Calculated properties

gaseous FeO(OH)⁺, quintet, cation of: hydroxooxoiron
functional: ωB97X-D3(BJ)
shortest center-to-ligand Fe-O distance: 1.556 Å
largest Fe–O separation between centre and ligand: 1.683 Å
angle O-Fe-O: 109 degrees